DFT results

Q: What does DFT-r2SCAN give for Y₃Cu₃Sb₄ (I4̄3d)?
A: The formation energy is -0.83 eV/atom.

Task: estimate the r2SCAN+U+rVV10 result for MoCl₄ (molybdenum tetrachloride) (P3̄1m).
Answer: formation energy -1.06 eV/atom
In the lab, MoCl4 (phase not stated) shows a formation enthalpy of -114.8 kcal/mol (298 K).

Q: What does DFT-r2SCAN give for Sr₂BiHfO₆ (P2₁/c)?
A: The formation energy is -2.76 eV/atom.

Task: estimate the DFT-r2SCAN result for Fe₂GaSi (Pm3̄m).
Answer: formation energy -0.05 eV/atom

Q: What does r2SCAN+rVV10 give for Ba₆Au₂TlI₃ (C2/m)?
A: The formation energy is -1.14 eV/atom.

Task: estimate the DFT-r2SCAN result for Ra2AgScO4 (P4/mmm).
Answer: formation energy -2.63 eV/atom

Task: estimate the DFT-r2SCAN result for Rb₃KTc₂O₈ (P3̄m1).
Answer: formation energy -1.84 eV/atom

Q: What does DFT-r2SCAN give for Sr₂Pt₃Zn (P6₃/mmc)?
A: The formation energy is -0.84 eV/atom.

Task: estimate the r2SCAN+rVV10 result for LiPdCl4 (P-1).
Answer: formation energy -1.14 eV/atom

Task: estimate the r2SCAN+rVV10 result for CaAu₄Bi₄ (I4/m).
Answer: formation energy -0.22 eV/atom

Task: estimate the DFT-r2SCAN result for ordered Hf₀.₅Zr₀.₅Ir₃ (P4/mmm).
Answer: formation energy -0.82 eV/atom

Q: What does DFT-r2SCAN give for Ce₅PuP₆ (C2/m)?
A: The formation energy is -1.72 eV/atom.